At the r2SCAN with HSE06 band edges level, a F-on-O substitution in Au2Se4O11 in C2/c (site 8f at 0.13 0.05 0.75) (remark: further charges may be stable) shows an unpaired electron number in the q = +1 state of 0.00 and an unpaired electron number in the q = 0 state of 1.
At the DD-RSH-CAM level, a Nb-on-Hf substitution in ZrHf3O8 in P-1 (site 2i at 0.22 0.21 0.98) shows a (+/0) defect level above the top of the valence band of 4.03 eV, a (+/0) defect level below the bottom of the conduction band of 2.54 eV, a (0/-) defect level above the top of the valence band of 4.83 eV and a (0/-) defect level below the bottom of the conduction band of 1.75 eV.
At the r2SCAN+rVV10 with HSE06 band edges level, an O vacancy in Au2O7Se2 in Pba2 (site 2a at 0 0 0.69) shows a 0–0 transition energy for hole capture starting from charge state -1 of 2.29 eV, a Franck–Condon shift for hole capture at charge -1 of 0.47 eV, an avg. phonon energy (h⁺ capture at q = -1) of 52 meV, a classical barrier ΔE_b for non-radiative hole capture in the -1 charge state of 1.78 eV, a luminescence peak if a centre of charge -1 captures a hole radiatively of 1.82 eV and an emission bandwidth at 300 K for hole capture by a center of charge -1 of 0.42 eV.
According to r2SCAN with HSE06 band edges, P on S's site in hexagonal Ga2S3 in P61 (site 6a at 0.0 0.35 0.87) has a FWHM at 300 K of the luminescence from electron capture by a centre of charge 0 of 0.42 eV.